First-principles data

We ran PET-OMat-S (machine-learned potential) on diniobium carbide (Nb2C) [#164] and found that its formation energy per atom is -0.50 eV/atom. In experiments on Nb2C (phase not stated), the formation enthalpy is -194.97 kJ/mol (298 K). We ran LDA on Ti4ZnRh [#129] (2/2 superlattice) (remark: doubtful: it includes the strain energy of another functional's geometry) and found that its formation energy per atom is -0.39 eV/atom.